Within r2SCAN meta-GGA, germanium-site chromium (site 2 of 2) in trigonal germanium nitride (P31c) (1 out of 12) is found to have a total magnetization of the cell of 2 μB.
A neutral barium vacancy in rhombohedral BaI6Pb2 (R-3m) (36 atoms per supercell) was studied in DFT-LDA, where its total magnetization of the cell equals 1.919 μB and its largest on-site spin moment equals 0.133 μB.
Within DFT (PBEsol), Fe substituting for Cu in delafossite LaCuO2 (R-3m) (1 in 8) is found to have a total magnetization of the cell of 3 μB and a largest on-site spin moment of 2.502 μB.
Fe substituting for Si in FeSi-type RuSi (P213) (1 in 16) was studied in DFT (PBEsol) (remark: doubtful: the moment doesn't fit the electron count, so bands are partly filled on this k-mesh), where its total magnetization of the cell equals 3.76 μB and its largest on-site spin moment equals 2.761 μB.
Within EV93, a neutral Kr interstitial in Na2NiFeF7 (Imma) (44-atom cell) (remark: not the ground state) is found to have a total magnetization of the cell of 28 μB and a largest on-site spin moment of 4.183 μB.
A neutral V vacancy in K2H2VOF5 (C2/c) (44-atom cell) was studied in PBEsol+U, where its total magnetization of the cell equals 3 μB and its largest on-site spin moment equals 1.024 μB.
Within DFT (PBEsol), fluorine-site sulfur (site 3 of 4) in monoclinic F8SrY2 (C2) (1 out of 24) is found to have a total magnetization of the cell of 1 μB and a largest on-site spin moment of 0.624 μB.
A neutral nitrogen vacancy (site 3 of 4) in monoclinic ordered Sn1.5Si1.5N4 (C2) (28 atoms per supercell) was studied in mBEEF, where its total magnetization of the cell equals 0.999 μB and its largest on-site spin moment equals 0.174 μB.